{"compound": "GeSi9C2", "space_group": "Pm", "system": "+1% uniaxial strain along [100]", "method": "PET-OMAD-S (machine-learned potential)", "elastic strain energy [meV atom⁻¹]": 0.836, "uniaxial stress σ (positive in tension) [GPa]": 1.648}
{"compound": "Li4AgCl5", "space_group": "R-3m", "system": "+2% uniaxial strain along [11-20], other dimensions held", "method": "PBE", "elastic strain energy [meV atom⁻¹]": 0.935, "uniaxial stress σ (positive in tension) [GPa]": 0.982}
{"compound": "HgCd2Zn2S5", "space_group": "R3m", "system": "+3% biaxial strain in the (0001) plane, other dimensions held", "method": "CHGNet 0.3.0 (machine-learned potential)", "elastic strain energy [meV atom⁻¹]": 11.95, "average in-plane normal stress (+ tensile, − compressive) [GPa]": 2.508}
{"compound": "ZnTe", "system": "+1.6% biaxial strain in the (001) plane", "method": "PBE+D3(BJ)", "elastic strain energy [meV atom⁻¹]": 2.752, "average in-plane normal stress (+ tensile, − compressive) [GPa]": 0.943}
{"compound": "Ba2TiPbO6", "space_group": "Amm2", "system": "+3.6% biaxial strain in the (100) plane, other dimensions held", "method": "SevenNet-l3i5 (machine-learned potential)", "elastic strain energy [meV atom⁻¹]": 19.20, "average in-plane normal stress (+ tensile, − compressive) [GPa]": 4.985}
{"compound": "Co3Ni2Si10", "space_group": "Immm", "system": "-3% biaxial strain in the (100) plane", "method": "GFN1-xTB (tight binding)", "elastic strain energy [meV atom⁻¹]": 16.14, "average in-plane normal stress (+ tensile, − compressive) [GPa]": -6.488}
{"compound": "Mg2Zn2SeTe3", "space_group": "Fmm2", "system": "-1% uniaxial strain along [100]", "method": "PBEsol", "elastic strain energy [meV atom⁻¹]": 0.512, "uniaxial stress σ (positive in tension) [GPa]": -0.519}
{"compound": "BiCl3", "space_group": "Pm-3m", "system": "-2% biaxial strain in the (001) plane", "method": "PBEsol", "elastic strain energy [meV atom⁻¹]": 10.46, "average in-plane normal stress (+ tensile, − compressive) [GPa]": -2.274}
{"compound": "AuHO2", "system": "two-dimensional structure, -1.5% uniaxial strain along a shortest lattice vector", "method": "PBE", "elastic strain energy [meV atom⁻¹]": 2.129, "uniaxial stress as force per unit width (positive for tension) [N/m]": -1.261}
{"compound": "WTiMoS6", "system": "two-dimensional structure, +1% uniaxial strain in its plane, at right angles to a shortest lattice vector", "method": "PBE", "elastic strain energy [meV atom⁻¹]": 0.964, "uniaxial stress as force per unit width (positive for tension) [N/m]": 1.074}
{"compound": "Zn2SeTe", "space_group": "P3m1", "system": "-1% biaxial strain in the (11-20) plane", "method": "PBE+D3", "elastic strain energy [meV atom⁻¹]": 1.609, "average in-plane normal stress (+ tensile, − compressive) [GPa]": -0.838}
{"compound": "TaW2Mo", "space_group": "P2/m", "system": "+2% uniaxial strain along [010]", "method": "SevenNet-0 (machine-learned potential)", "elastic strain energy [meV atom⁻¹]": 2.882, "uniaxial stress σ (positive in tension) [GPa]": 2.852}
{"compound": "Co3O4", "space_group": "Fd-3m", "system": "+1.5% uniaxial strain along [001], other dimensions held", "method": "PBE", "remark": "doubtful", "elastic strain energy [meV atom⁻¹]": 1.473, "uniaxial stress σ (positive in tension) [GPa]": 4.023}
{"compound": "La2OSe2", "space_group": "P2_1/c", "system": "-0.8% biaxial strain in the (001) plane", "method": "PBEsol", "elastic strain energy [meV atom⁻¹]": 1.274, "average in-plane normal stress (+ tensile, − compressive) [GPa]": -1.035}
{"compound": "B2 CoAl", "space_group": "Pm-3m", "system": "+1% biaxial strain in the (110) plane, other dimensions held", "method": "PET-MAD-S 1.6 (machine-learned potential)", "elastic strain energy [meV atom⁻¹]": 2.770, "average in-plane normal stress (+ tensile, − compressive) [GPa]": 3.895}
{"compound": "NaLuS2", "space_group": "R-3m", "system": "+1.2% shear strain between [1-100] and [11-20]", "method": "PET-OMat-S (machine-learned potential)", "elastic strain energy [meV atom⁻¹]": 0.385, "τ [GPa]": 0.477}